formula & symmetry & case & method & separation of the aluminum–nitrogen neighbours most extended by the load at 0% applied tensile strain [angstrom] & separation of the aluminum–nitrogen neighbours most extended by the load at 1% applied tensile strain [angstrom] & separation of the aluminum–nitrogen neighbours most extended by the load at 2.5% applied tensile strain [angstrom] & separation of the aluminum–nitrogen neighbours most extended by the load at 5% applied tensile strain [angstrom] & separation of the aluminum–nitrogen neighbours most extended by the load at 7.5% applied tensile strain [angstrom] & separation of the aluminum–nitrogen neighbours most extended by the load at 10% applied tensile strain [angstrom] \\
\hline
AlN & P63mc & ordered alloy with Sc on 1 of 6 Al sites, wurtzite structure, neutral Al5ScN6 cell of symmetry P31m, in tension along [0001], other stresses relaxed & r2SCAN meta-GGA & 1.899 & 1.907 & 1.922 & 1.953 & 1.991 & 2.039 \\